First-principles data

With PBE, we obtain for ordered MgHf0.5Zr0.5O3 [P4/mmm] an effective mass of electrons of 0.24 m_e.
Calculations on PdPtTe2 [P-3m1] (+2.4% strain along [1-100], no Poisson relaxation) with PBEsol yield a DOS near E_F (about ±0.2 eV) of 0.530 states/eV per atom, an energy difference ΔE with respect to the unstrained lattice of 5.410 meV atom⁻¹ and a tension-positive uniaxial stress of 3.539 GPa.
Calculations on TaMoS2Se2 [P-6m2] with r2SCAN+D3(BJ) yield a volume of 19.9 A^3/atom.
With PBE, we obtain for FeRu [P4/mmm] (remark: doubtful) a volume of 12.2 A^3/atom.
Calculations on NbTi2VO8 [Cm] with r²SCAN yield an average Nb-site bond length (6 nearest neighbors) of 1.998 angstrom.
Calculations on 6H-ZnSe (+3% strain along [1-100], no Poisson relaxation) with r²SCAN yield a reciprocal of the direction-averaged inverse hole effective mass of 0.295 m_e. Experimentally, unstrained ZnSe (phase not stated) has a hole mass of 0.6 m_e (300 K, zincblende and wurtzite not distinguished).
With PET-MAD-S 1.6 (machine-learned potential), we obtain for GaInN2 [R-3m] (-1.2% biaxial strain in the (0001) plane) a volume of 10.8 A^3/atom.
Calculations on ordered Mg0.25Cd0.25Zn0.5Te [Pm] with PBEsol (remark: doubtful) yield an average electronic part of the relative permittivity of 8.211 and a n_avg (long-wavelength limit, mean over directions) of 2.866.
Calculations on SnPb4SSe4 [I4mm] with r2SCAN+rVV10 yield a calculated E_g (direct) of 0.183 eV.
With PBE, we obtain for ordered Sc0.6In0.4N [I4/mmm] (+1.5% axial strain in the [001] direction) an a-axis lattice constant of 3.231 angstrom, a unit-cell parameter c of 23.50 angstrom, a crystal density of 5.883 g/cm³, an average nearest-neighbor distance of 2.263 angstrom, a shortest bond length from Sc to its first coordination sphere of 2.230 angstrom and a maximum first-shell Sc–neighbour separation r_max of 2.369 angstrom.
With PET-OMAD-S (machine-learned potential), we obtain for ordered Hf0.25Ti0.75Si0.5Ge0.5 [Pm] (remark: without LO-TO splitting) an ω_max(Γ) of 391 cm⁻¹.
With rigid-ion Morse (force field), we obtain for CoNiO2 [P2/m] (ε_biax = -3% in the (010) plane) (remark: doubtful) an energy difference ΔE with respect to the unstrained lattice of 19.83 meV atom⁻¹ and a half-trace of the in-plane stress tensor (compression negative) of -11.78 GPa.
With PBEsol, we obtain for Ta2W3CN4 [Amm2] (-0.5% axial strain in the [001] direction) a DOS near E_F (about ±0.2 eV) of 0.326 states/eV per atom, an energy difference ΔE with respect to the unstrained lattice of 0.489 meV atom⁻¹ and a tension-positive uniaxial stress of -3.038 GPa.
Calculations on ordered Zr0.5Ti0.5Si [Pmmm] (under 16 GPa pressure) with PET-OMat-S (machine-learned potential) yield a volume of 14.6 A^3/atom.
Calculations on Sr2LaTaO6 [Pmm2] with SevenNet-l3i5 (machine-learned potential) yield a volume of 17.9 A^3/atom.
With PBEsol, we obtain for K2PdC2 [P-3m1] (in the Rb2PdC2 lattice) (remark: doubtful) an ε(0) of 13.5.
Calculations on Na3AgO3 [P42/mnm] with PBE0 yield a calculated E_g (direct) of 3.904 eV.
Calculations on ordered WSi0.5Ge0.5 [Pmmm] with r²SCAN yield a DOS near E_F (about ±0.2 eV) of 0.628 states/eV per atom and a mean Fermi velocity ⟨v_F⟩ of 6.696 10⁵ m/s.
With GFN1-xTB (tight binding), we obtain for BAs [P63/mmc] (at 3 GPa) a G_H of 48.79 GPa, a polycrystalline Young's modulus (Hill) of 125.5 GPa, a stiffness matrix element C11 of 447.4 GPa, a stiffness matrix element C12 of 192.0 GPa, a stiffness matrix element C13 of 5.10 GPa and a stiffness matrix element C33 of 52.04 GPa. Experiment gives BAs (cubic, F-43m) at ambient pressure a Young's modulus of 388 GPa (single crystal). Experiment gives BAs (zincblende, F-43m) at ambient pressure a shear modulus of 128 GPa (single crystal, averaged).
Calculations on Cs4Si3Te3 [Fmm2] with AM05 yield a calculated energy band gap of 0.00 eV.
Calculations on GaB5N3P3 [P-6m2] (under 1 GPa pressure) with rev-vdW-DF2 yield an a-axis lattice constant of 3.028 angstrom, a unit-cell parameter c of 19.35 angstrom, a crystal density of 2.795 g/cm³, an average nearest-neighbor distance of 1.750 angstrom, a shortest bond length from Ga to its first coordination sphere of 1.748 angstrom and a maximum first-shell Ga–neighbour separation r_max of 1.748 angstrom.
Calculations on bütschliite K2CaC2O6 with GLLB-SC yield a calculated energy band gap of 8.03 eV.
Calculations on ScInAlN3 [I4mm] with PW91 yield a reciprocal of the direction-averaged inverse hole effective mass of 0.676 m_e.
Calculations on ordered Sn0.25Ge0.75 [P-3m1] (ε_biax = -1.6% in the (0001) plane) with LDA yield a min. optical phonon freq. at Γ (imag. as negative) of 39.86 cm⁻¹.